First-principles data

1. fluorinated ($\bar{1}$11)-oriented surface of monoclinic-phase HfO$_{2}$ with fluorine at 18.3 atoms per square nanometre, one impact of a neutral 25 eV Ar atom, incident at 30° from the normal, on a line that passes 1.02 Å from F 1.2 Å above the top and 1.97 Å from F 1.0 Å above the top, slab at 0 K, at the moment of the greatest force on the projectile: PBEsol on r²SCAN geometries (remark: not checked against measurements; one trajectory, not a mean) potential energy relative to the slab at rest and the projectile at infinity 6.41 eV
2. NTa [P$\bar{6}$m2], (10$\bar{1}$0) cleavage with Si replacing Ta atoms at the fracture plane, WC-type, 1/4 Si per primitive surface cell (2.95 per nm²), neutral, cleavage plane between layers spaced 1.70 Å, one side N-terminated, the other Ta-terminated: DFT-r2SCAN (remark: r2SCAN probably overstates the clean faces' magnetism) rigid decohesion energy at an opening of 0.25 Å 0.582 J/m², rigid decohesion energy at an opening of 0.45 Å 1.442 J/m², rigid decohesion energy at an opening of 0.65 Å 2.307 J/m², rigid decohesion energy at an opening of 0.9 Å 3.218 J/m², rigid decohesion energy at an opening of 1.4 Å 4.321 J/m², rigid decohesion energy at an opening of 2.2 Å 4.836 J/m²
3. Ga dangling bond with two As and one O back-bond near the Al$_{2}$O$_{3}$/Ga-terminated GaAs(001) interface, 0.8 Å into the GaAs from interface 1, the upper cation-terminated (001) face of GaAs against Al2O3, total charge 0, reaction: among the atoms of Ga-H + H′2, a step that breaks Al-H and H-H and forms Ga-H and H-H: DFT-r2SCAN (remark: one path at one site in one model; a more direct path may be much lower; a doubtful saddle; no saddle lies above both ends; not checked against measurements) energy of the transition state with respect to a lone neutral passivated site and a free H$_{2}$ molecule 1.67 eV
4. a Ga vacancy near the interface of amorphous HfO2 on amorphous InGaZnO4, 1.0 Å into the amorphous InGaZnO4 from interface 1: TASK (remark: one site in one model; a metastable level in HSE06; the glass itself may hold the carrier; includes a wider rearrangement of the stack; an unsure charge correction; the same calculation in HSE06 missed its lab check) thermodynamic charge-state transition energy (+3/+2) measured from the valence band top of amorphous InGaZnO$_{4}$ 0.23 eV
5. gaseous SiF(NMe2)3, name: tris(dimethylamino)fluorosilane: binary-encounter-Bethe (BEB) theory on G0W0 levels//ωB97X-D3(BJ) (remark: not checked against measurements) incident electron energy at maximum ionization cross section 76 eV
6. oxidation of the Si-Si linkage in Si(SiH$_{3}$)(OH)$_{2}$-SiH$_{3}$ (a molecular model of silicon) in aqueous media with H$_{2}$O$_{2}$ as the oxidant, 1 extra explicit H2O, 1 M etchant, multistep oxidation: PBE0-D3(BJ)/SMD//B3LYP-D4 (remark: this method missed its lab check) Gibbs free energy of the reactant complex relative to the separated reactants at 25 °C 18.6 kJ mol⁻¹, Gibbs free energy of the first transition state (Si-O bond formation and 2 H transfers) relative to the separated reactants at 25 °C 106.3 kJ mol⁻¹, Gibbs free energy change for forming the intermediate adduct from the separated reactants at 25 °C 69.9 kJ mol⁻¹, ΔG(25 °C) for separated reactants → TS2 (Si–Si and O–O cleavage with Si–O formation and H transfer) 74.2 kJ mol⁻¹, G(product complex) − G(separated reactants) at 25 °C -510.6 kJ mol⁻¹
7. reaction HfCp2Cl2* + SiCl3* → HfCp2Cl* + SiCl4* on Si-terminated HfSi(210) (axes b < c < a): harmonic transition-state theory on optB88-vdW//rev-vdW-DF2 (remark: the same calculation in rev-vdW-DF2 missed its lab check on barriers; only an estimate, as no saddle converged; further bonds break past the saddle) log₁₀(k$_{1}$/s⁻¹), forward step, per site with θ = 1 for each adsorbed reactant, T = 200 °C -11.7, log₁₀(k$_{1}$/s⁻¹), forward step, per site with θ = 1 for each adsorbed reactant, T = 300 °C -7.3, log₁₀(k$_{1}$/s⁻¹), forward step, per site with θ = 1 for each adsorbed reactant, T = 400 °C -4.2
8. [Ba(C$_{5}$H$_{7}$O$_{2}$)(OH)(H$_{2}$O)$_{7}$] (solvent: water), distorted bicapped square antiprismatic, singlet, ligand bound by 2 carbonyl O; ligand, in any protonation state: acetylacetonate: ωB97M-V/SMD//B3LYP-D4 with no outer waters Ba partial atomic charge (IAO) 1.82 e, intrinsic atomic orbital charge on the acetylacetonate ligand -0.84 e, average IAO charge per water ligand -0.06 e, OH ligand charge (IAO) -0.58 e, IAO charge on the most positive H 0.420 e
9. Si, chlorine interstitial neighboring a substitutional sulfur dopant, most stable geometry for each charge state: DFT-r2SCAN charge-state transition level (+1/0) referenced to the VBM 0.63 eV, linear pressure coefficient of ε(+1/0) − E$_{VBM}$ 17 meV/GPa, d[E$_{C}$ − ε(+1/0)]/dP -35 meV/GPa
10. rutile TiO$_{2}$ with 2 Ti replaced by Al and 1 oxygen vacancy in a supercell of 8 formula units, lowest-energy configuration found, (101) film coherently strained to RuO$_{2}$, space group P1, ideal rutile axes: DFT-PBEsol (remark: not checked against measurements; the film keeps a shear from its dopants' order) a 4.574 angstrom, b 4.467 angstrom, cell length c 2.957 angstrom
11. non-crystalline In-Zn oxide of metal composition In:Zn = 1:2, O atom (bonded to 1 In and 3 Zn at 1.94 to 2.22 Å), defect-free quenched configuration #7: HSE06 on r²SCAN geometries (remark: such values missed their lab check; a learned potential made the glass) ¹⁷O QCC (C_Q) 3.97 MHz
12. 4H-SiC [P63mc], Al on C's site, on the hexagonal site of C, net spin 1 μB at charge 0 and 0 μB at charge -1, in a metastable form at charge -1: HISS (remark: the same atoms are lower as another defect; this method missed its lab check) charge-state transition level (0/−1) referenced to the VBM 2.13 eV, charge-state transition level (0/−1) under the CBM 1.55 eV; vs experimental value: SiC (4H, P63mc): defect level above the valence band = 191 meV (for Al, acceptor, cubic site, photoluminescence), defect level above the valence band = 0.23 eV (for Al, acceptor)